First-principles data

MnNiF4 in Cmmm by revPBE => max. atomic spin moment ms 4.370 Bohr magnetons
ordered Sc0.75In0.25N in P2_1/m, -1.5% [100] uniaxial strain by SevenNet-l3i5+D3(BJ) (machine-learned potential) => strain energy per atom 2.431 meV per atom, uniaxial tensile stress (negative in compression) -4.480 GPa
zinc-blende copper monobromide by PBE+D3 => isotropic Poisson ratio (VRH) 0.403, polycrystalline longitudinal sound velocity 3.571 km s⁻¹, polycrystalline transverse sound velocity 1.443 km s⁻¹, θD from elastic constants 172.3 K [observed: longitudinal speed of sound = 3.33 km/s (single crystal, low temperature, resonant Brillouin scattering), Debye temperature = 207 K (300 K)]
diindium trioxide (In2O3) in Pbca, under biaxial strain of -1.5% in the (001) plane by DFT-PBE => conduction-band effective mass 0.14 m₀ [observed: unstrained In2O3 (Ia-3): electron mass = 0.3 m_e (crystalline)]
VCoSi in F-43m, +2% uniaxial strain along [001] by PET-OMat-S+D3(BJ) (machine-learned potential) => lowest zone-centre optic mode frequency (negative when imaginary) 299.8 cm⁻¹
lanthanum lutetium oxide (LaLuO3) in P3m1, shear strain of +2.25% between the [0001] and [1-100] directions by DFT-PBE => ε(0) 23.5 [observed: unstrained LaLuO3 (perovskite, Pnma): static permittivity = 22 (single crystal)]
zirconium(IV) iodide (ZrI4) in P2/c, +2.4% [100] uniaxial strain by DFT-HSE06 => calculated band gap 2.56 eV
Nb2BAs in P6_3/mmc by DFT (LDA) (remark: doubtful: it includes the strain energy of another functional's geometry) => ΔHf -0.74 eV atom⁻¹
ordered Sn0.375Si0.625 in C2/c, -1.2% [100] uniaxial strain by GFN1-xTB (tight binding) => strain energy per atom 1.056 meV per atom, uniaxial tensile stress (negative in compression) -1.104 GPa
Zn5Se4Te in I-4m2, +1% biaxial strain in the (100) plane by Stillinger-Weber (force field) => strain energy per atom 1.894 meV per atom, average in-plane normal stress (+ tensile, − compressive) 1.255 GPa
Li2TaO2 in P-3m1, +1.5% shear strain between [010] and [100] by DFT-PBEsol => density of electronic states g(E) within roughly 0.2 eV on either side of the Fermi level 0.169 states/eV per atom, strain energy per atom 0.274 meV per atom, tangential stress 0.663 GPa
GaAl4As5 in R3m, +1.2% biaxial strain in the (0001) plane by DFT-PBE => strain along the (0001) plane normal -0.556 %